Computed values

HSE06+D3(BJ) predicts that Ti2SnSSe5 [P3m1] has a formation energy of -1.01 eV/atom.

PET-OMat-S (machine-learned potential) gives Mg2LiNS [P4/mmm] a formation energy of -0.99 eV/atom.

DFT-LDA predicts that CuC2N3 [Cmcm] (remark: doubtful: it includes the strain energy of another functional's geometry) has a formation energy of 0.23 eV/atom.

MACE-MPA-0 (machine-learned potential) gives VMnAl2 [F-43m] a formation energy of -0.21 eV/atom.

PET-MAD-S 1.6 (machine-learned potential) predicts that Bi6In3CaSr2 [C2/m] has a formation energy of -0.49 eV/atom.

DFT (PBEsol) predicts that Cd3SeTe2 [P3m1] has a formation energy of -0.43 eV/atom.

BLYP gives Cu2AgPt [P2/m] a formation energy of -0.03 eV/atom.

MS-B86bl gives GaNiTa [P-62m] (remark: doubtful: it includes the strain energy of another functional's geometry) a formation energy of -0.37 eV/atom.

r2SCAN meta-GGA gives ordered PtSi1.5Ge0.5 [Pm] a formation energy of -0.39 eV/atom.

HSE06 hybrid DFT predicts that Pb4AsSbBr2 [P2/m] has a formation energy of -0.43 eV/atom.

r2SCAN+rVV10+SOC predicts that GaZnRhIr [F-43m] has a formation energy of -0.53 eV/atom.

HSE06 hybrid DFT gives Al4NbZr [P6/mmm] a formation energy of -0.34 eV/atom.

r2SCAN meta-GGA predicts that AgCoSeS [Cm] has a formation energy of -0.34 eV/atom.

SevenNet-0 (machine-learned potential) predicts that Ga3B2P5 [Imm2] has a formation energy of -0.27 eV/atom.

PBEsol+D3(BJ) predicts that AuSrBaP [F-43m] has a formation energy of -0.96 eV/atom.

HSE06 hybrid DFT predicts that Ti6CSb2 [P-62m] (remark: doubtful: it includes the strain energy of another functional's geometry) has a formation energy of -0.54 eV/atom.

r2SCAN+SOC predicts that HgNaRbF6 [P312] (remark: doubtful: a missing or small moment may come from starting with too little spin, or none) has a formation energy of -1.90 eV/atom.

r2SCAN+SOC predicts that V4C2AsSe [P-6m2] has a formation energy of -0.66 eV/atom.

DFT (PBEsol) gives RbLaF4 [P4/mmm] a formation energy of -3.69 eV/atom.

AM05 gives Zr8FeNi3 [P422] (remark: doubtful: it includes the strain energy of another functional's geometry) a formation energy of -0.28 eV/atom.

DFT (PBEsol) predicts that Zr2La3N4 [P-3m1] has a formation energy of -1.47 eV/atom.

r2SCAN meta-GGA predicts that Sn2GePb9 [P3m1] has a formation energy of 0.21 eV/atom.

DFT-LDA predicts that NaK2OBr [P4/mmm] has a formation energy of -1.69 eV/atom.

BEEF-vdW predicts that Cu2CaSiSe4 [I-42m] has a formation energy of -0.69 eV/atom.